First-principles data

r2SCAN+rVV10 run on Si(100)-(2×1), with one OH and one H on each dimer, and every OH on the same side of the row, reaction Si-H* + Ru(EtCp)2 → Si-Ru(EtCp)* + EtCpH (Ru(EtCp)2 = bis(ethylcyclopentadienyl)ruthenium) at a full inhibitor layer of (dimethylamino)trimethylsilane (bound by SiMe3(NMe2) + H* → SiC3H9* + C2H7N; 3.4 per nm²), 1.18 nm² cell (remark: not checked against measurements; crowded by its periodic images; from a constrained structure, not a true saddle) finished: E_a from the adsorbed state = 7.79 eV
ωB97M-V/SMD//B3LYP-D4 run on cleavage of the Ge–Si bond by aqueous F⁻ in the Ge(SiH3)(OH)2-SiH3 cluster model of SiGe, microsolvated by 2 extra waters, 1 mol/L etchant, associative route (remark: this method missed its lab check) finished: ΔE_el(separated reactants → reactant complex) = -51.8 kJ mol⁻¹, electronic energy ΔE of the first TS (formation of the germanium-fluorine bond) with the isolated reactants as zero = -34.9 kJ mol⁻¹, electronic energy of the first intermediate (adduct) relative to the separated reactants = -42.1 kJ mol⁻¹, ΔE(TS2, Ge–Si cleavage) relative to separated reactants = 48.9 kJ mol⁻¹, ΔE_elec of INT2 (bond broken, new group on the center) vs. separated reactants = 48.3 kJ mol⁻¹, relative electronic energy of TS3 (H transfer, separated reactants set to zero) = 66.0 kJ mol⁻¹
optB88-vdW//r2SCAN+rVV10 run on bare Ru(0001) slab, reaction RuCpEt(CO)2 → C9H9O2Ru* + H* (by C-H scission; RuCpEt(CO)2 = dicarbonyl(cyclopentadienyl)(ethyl)ruthenium) at a full inhibitor layer of acetylacetone (enol) (bound by Hacac → C5H7O2* + ½ H2; 2.5 per nm²), less one molecule per cell,, in-plane cell area 1.57 nm² (remark: not checked against measurements) finished: transition-state energy relative to the separated reactants = -0.29 eV, E_a from the adsorbed state = 0.70 eV, transition-state destabilization by the inhibitor (positive if raised), inhibited minus uninhibited surface at their respective best sites = 1.93 eV, adsorbed-product state energy with respect to the isolated reactants = -0.72 eV
LAK + Landauer transport run on bcc Mo(001) / bcc W(001) junction, bottom-up layer order, up to 0.3% applied strain, close-packed rows parallel (remark: the same calculation in r2SCAN missed its lab check; an idealized interface) finished: RA product = 0.335 fΩ m², average electron reflection coefficient, incident from the bottom Mo = 40.0 %, mean reflection coefficient for electrons arriving from the top W layer = 8.08 %, areal Landauer conductance = 0.7172 ×10¹⁵ S/m²
r2SCAN+rVV10 run on freestanding (111)-oriented HfO2 thin film 5 cation layers thick, cut from the ferroelectric orthorhombic Pca2_1 phase, polar axis: c, biaxial strain: +1.5%, adsorbates: none (remark: not checked against measurements) finished: mean bond length in cation plane 1 from the P+ surface = 2.103 Å, mean bond length in cation plane 2 from the P+ surface = 2.128 Å, mean bond length in cation plane 3 from the P+ surface = 2.130 Å, mean bond length in cation plane 4 from the P+ surface = 2.133 Å, mean bond length in cation plane 5 from the P+ surface = 2.116 Å
scalar-relativistic Hartree-Fock run on isolated neutral Co–Zr atom pair, lowest state found, E(AB) − E(A) − E(B) (remark: not checked against measurements) finished: E_int at R = 0.25 Å = 10959.9 eV, E_int at R = 0.3 Å = 7147.0 eV, E_int at R = 0.35 Å = 4756.6 eV, E_int at R = 0.4 Å = 3317.2 eV, E_int at R = 0.45 Å = 2375.7 eV, E_int at R = 0.5 Å = 1731.1 eV
HSE06 hybrid DFT run on diamond-cubic Ge (space group Fd-3m, No. 227), phosphorus substitutional, most stable geometry for each charge state finished: isotropic elastic dipole in charge state +1 with the Fermi level at the VBM (positive for lattice expansion) = -1.6 eV
r2SCAN meta-GGA run on amorphous InGaZnO4 of low density (5.24 g/cm³), O atom (bonded to 1 In and 3 Zn at 1.93 to 2.21 Å), defect-free, quenched sample 1 (remark: such values missed their lab check; a learned potential made the glass) finished: C_Q (e²qQ/h) of ¹⁷O = 1.98 MHz, EFG asymmetry parameter η = 0.56
ωB97X-D3(BJ) run on gaseous Pt(SiH3)(CH3)(cod), cod: 1,5-cyclooctadiene finished: permanent dipole moment = 5.36 D
PBE0-D3(BJ) run on the gas-phase reaction Cu(hfac)2(SMe2) → Cu(hfac)2 + Me2S, hfac: hexafluoroacetylacetonato finished: d_reactant(Cu-S), leaving ligand = 2.649 Å, total bond order to the leaving ligand (Wiberg-Mayer analysis) = 0.13, relaxed force constant of the bond that breaks = 25 N/m, net Bader charge on the leaving group in the reactant = 0.10 e, vertical electronic dissociation energy (unrelaxed fragments) = 70 kJ mol⁻¹
ωB97M-V//ωB97X-D3(BJ) run on gas-phase dissociative electron attachment e⁻ + TaEtCl → TaCl⁻ + C2H5 (remark: not checked against measurements; a ground state's spin is unsure) finished: thermochemical onset at 0 K = 2.05 eV
r2SCAN with semicore states run on amorphous In-Ga-Zn oxide (In:Ga:Zn = 1:3:6), Zn atom (bonded to 4 O at 1.95 to 2.13 Å), defect-free, quenched sample 4 (remark: such values missed their lab check; a learned potential made the glass) finished: QCC C_Q for Zn-67 = -23.2 MHz
RPBE//rev-vdW-DF2 run on AlCl3* → AlCl2* + Cl* on W(110) (remark: this method puts whole depositions too far uphill; a pose with a barely broken bond is lower) finished: ΔE of reaction with adsorbates at infinite separation = -0.01 eV
rev-vdW-DF2 run on CH3CH(O)CH2NCH adsorbate on Ni-terminated δ-Ni2Si(100) (lattice axes b < a < c) finished: d(C–O) in the adsorbate = 1.44 Å
r2SCAN meta-GGA run on amorphous oxide of In and Zn in the atomic ratio 1:1, O atom (bonded to 2 In and 1 Zn; to 3 In and 1 Zn without the defect; 3.74 Å from the defect) at interstitial H (charge -1; as a hydroxyl; nearest metals Zn at 2.3 Å, In at 2.5 Å, In at 2.6 Å, In at 2.8 Å and In at 2.8 Å) (remark: not checked against measurements; a learned potential made the glass; metals trap two of the electrons, and in HSE06 such forms are almost never as stable as charge +1; includes a lasting rearrangement of the glass; without the cell's charged background, about 0.2 eV higher per unit of positive charge; with the core hole its sign may differ) finished: initial-state chemical shift of the O 1s binding energy from its mean in the defect-free film = -0.36 eV, change in the atom's initial-state O 1s binding energy on introducing the defect = -0.43 eV
PBEsol with a finer k-mesh on r2SCAN+rVV10 geometries run on P4mm BaTiO3(001) ferroelectric capacitor with SrO-terminated SrRuO3(001) top and bottom electrodes in short circuit, single-domain TiO2-terminated slab at -2.2% biaxial misfit strain, 17 cation layers thick, cubic perovskite SrRuO3 constrained to the slab's in-plane lattice, abrupt contacts (remark: the same calculation in r2SCAN+rVV10 missed its lab check; sensitive to spin; a band edge is near the Fermi level in r2SCAN+rVV10, so carriers may spill into the film; includes any change in the interface's bonding) finished: change in electron Schottky barrier height on polarization reversal (P away from minus toward the electrode) = 1.11 eV